DFT results

[CoCl₄]2- in aqueous media, tetrahedral, quartet by ωB97M-V/SMD//B3LYP-D4 with no outer waters → Wiberg bond order of the Co–Cl bond 0.31